| crystal | space group | theory | lowest optical phonon frequency at Γ (imaginary shown as negative) [cm^-1] |
|---|---|---|---|
| AgNCO | Cmcm | rVV10 | 24.59 |